First-principles data

crystal; symmetry; system; theory; remark; result; observed
AuFeV2O8; P21/m, #11; -; DFT (r2SCAN); -; net magnetic moment μ 0.00 μB/atom; -
NiAs-type TiTe; P63/mmc, #194; -; rVV10; -; "DOS within ~0.2 eV of E_F 0.685 states/eV per atom; mean Fermi speed 2.375 10⁵ m/s"; -
6H-SiC; P63mc; started as P63mc; PBE+D4; doubtful: it includes the strain energy of another functional's geometry; formation energy from the elements -0.33 eV atom⁻¹; formation enthalpy -65.2 kJ/mol (6H, 298 K)
BSb; -; two-dimensional structure, under an in-plane biaxial strain of +2%; DFT (PBE); without LO-TO splitting; top zone-centre optical mode 648 cm^-1; -
GdN; Fm-3m; -; SevenNet-0 (machine-learned potential); -; formation energy from the elements -1.61 eV atom⁻¹; formation enthalpy -331 kJ/mol (rock salt)
ordered Sn0.75Ge0.25Se2; P2/m, #10; uniaxially strained by -1% along [100]; PBE+D3(BJ); -; V/N 24.6 Å3/atom; -
HfN; P63/mmc; -0.8% uniaxial strain along [0001]; DFT (PBE); without LO-TO splitting; top zone-centre optical mode 658 cm^-1; -
YRu4Al8; I4/mmm; -; DFT-LDA; -; DOS within ~0.4 eV of E_F 0.713 states/eV per atom; -
ordered Na0.5Li0.5Te; P63/mmc, #194; -0.75% isotropic strain within the (0001) plane; DFT (PBE); doubtful; DOS within ~0.2 eV of E_F 0.097 states/eV per atom; -
CuBiTe2; R3m, #160; -; PET-OMat-S (machine-learned potential); -; frequency of the lowest Γ-point optical mode (negative values denote imaginary frequencies) 20.39 cm^-1; -
AgIn; P-3m1, #164; +2% isotropic strain within the (0001) plane; PET-OMat-S (machine-learned potential); -; V/N 22.3 Å3/atom; -
ordered Ge0.5Si0.5O2; Cmmm, #65; +1.6% isotropic strain within the (001) plane; DFT (PBE); without LO-TO splitting; top zone-centre optical mode 819 cm^-1; -